Computed values

r²SCAN+D3(BJ) predicts that 3R-TaS2 (R3m) (-2% biaxial strain in the (0001) plane) has a lattice strain Δd/d$_{0}$ of the (0001) planes of 0.441 %.
r²SCAN+D3(BJ) gives tin disulfide (R$\bar{3}$m, #166) (+1.6% biaxial strain in the (0001) plane) a lattice strain Δd/d$_{0}$ of the (0001) planes of -1.248 %.
r2SCAN meta-GGA predicts that Ti3Mo2 (R-3m) (+1% biaxial strain in the (0001) plane) has a lattice strain Δd/d$_{0}$ of the (0001) planes of -0.806 %.
r2SCAN meta-GGA predicts that Mo$_{2}$P$_{3}$ (P$\bar{6}$m2, #187) (+0.75% biaxial strain in the (0001) plane) has a lattice strain Δd/d$_{0}$ of the (0001) planes of -0.412 %.
HSE06 hybrid DFT predicts that ordered Cd$_{0.5}$Zn$_{0.5}$Se$_{0.5}$Te$_{0.5}$ (P3m1, #156) (-4.5% biaxial strain in the (0001) plane) has a lattice strain Δd/d$_{0}$ of the (0001) planes of 3.045 %.
r2SCAN meta-GGA gives Al$_{2}$GaIn$_{3}$Sb$_{6}$ (P31m, #157) (+0.75% biaxial strain in the (0001) plane) a lattice strain Δd/d$_{0}$ of the (0001) planes of -0.327 %.
r2SCAN meta-GGA predicts that CsO$_{2}$Tl (R$\bar{3}$m, #166) (-2.25% biaxial strain in the (0001) plane) has a lattice strain Δd/d$_{0}$ of the (0001) planes of 1.381 %.
r2SCAN meta-GGA predicts that NiRu$_{2}$ (P$\bar{3}$m1, #164) (+0.8% biaxial strain in the (0001) plane) has a lattice strain Δd/d$_{0}$ of the (0001) planes of -0.414 %.
HSE06 hybrid DFT gives ClCsHRb (R3m, #160) (-0.8% biaxial strain in the (0001) plane) a lattice strain Δd/d$_{0}$ of the (0001) planes of 0.618 %.
r2SCAN meta-GGA gives AsBiLu$_{2}$ (R$\bar{3}$m, #166) (-1.2% biaxial strain in the (0001) plane) a lattice strain Δd/d$_{0}$ of the (0001) planes of 0.921 %.
r2SCAN meta-GGA predicts that Ag$_{3}$Bi$_{6}$Ni$_{2}$Pt (R$\bar{3}$, #148) (+0.5% biaxial strain in the (0001) plane) has a lattice strain Δd/d$_{0}$ of the (0001) planes of -0.538 %.
r2SCAN meta-GGA predicts that ordered Ga$_{0.25}$Al$_{0.75}$N (R$\bar{3}$m, #166) (-1% biaxial strain in the (0001) plane) has a lattice strain Δd/d$_{0}$ of the (0001) planes of 0.199 %.
r2SCAN meta-GGA predicts that Na2TaBiO6 (R3) (-1.6% biaxial strain in the (0001) plane) has a lattice strain Δd/d$_{0}$ of the (0001) planes of 1.540 %.
r2SCAN meta-GGA predicts that Ti2CSi (P63/mmc) (+1.5% biaxial strain in the (0001) plane) has a lattice strain Δd/d$_{0}$ of the (0001) planes of -0.881 %.
r²SCAN+D3(BJ) predicts that indium monosulfide (R3m, #160) (-2.4% biaxial strain in the (0001) plane) has a lattice strain Δd/d$_{0}$ of the (0001) planes of 1.739 %.
r2SCAN meta-GGA gives LaPSeSr (R3m, #160) (-0.8% biaxial strain in the (0001) plane) a lattice strain Δd/d$_{0}$ of the (0001) planes of 0.633 %.
r2SCAN meta-GGA gives CSi$_{5}$ (P3m1, #156) (+1.6% biaxial strain in the (0001) plane) a lattice strain Δd/d$_{0}$ of the (0001) planes of -0.596 %.
r2SCAN meta-GGA predicts that AlGa$_{3}$N$_{3}$P (R3m, #160) (-1% biaxial strain in the (0001) plane) has a lattice strain Δd/d$_{0}$ of the (0001) planes of 0.475 %.
HSE06 hybrid DFT gives NaPRb$_{2}$ (P6$_{3}$/mmc, #194) (+0.75% biaxial strain in the (0001) plane) a lattice strain Δd/d$_{0}$ of the (0001) planes of -0.752 %.
HSE06 hybrid DFT predicts that C$_{2}$CdNiO$_{6}$ (R$\bar{3}$, #148) (+1% biaxial strain in the (0001) plane) has a lattice strain Δd/d$_{0}$ of the (0001) planes of -1.163 %.
HSE06+D3 gives beryllium sulfide (P$\bar{3}$m1, #164) (-2% biaxial strain in the (0001) plane) a lattice strain Δd/d$_{0}$ of the (0001) planes of 0.380 %.
r2SCAN meta-GGA gives As$_{4}$Ga$_{3}$In$_{2}$N (R3m, #160) (+3% biaxial strain in the (0001) plane) a lattice strain Δd/d$_{0}$ of the (0001) planes of -1.413 %.
HSE06 hybrid DFT gives Cd$_{3}$Se$_{7}$Zn$_{4}$ (R3m, #160) (-1% biaxial strain in the (0001) plane) a lattice strain Δd/d$_{0}$ of the (0001) planes of 0.696 %.
r²SCAN+rVV10 predicts that TaMoSe2Te2 (P3m1) (+0.8% biaxial strain in the (0001) plane) has a lattice strain Δd/d$_{0}$ of the (0001) planes of -0.317 %.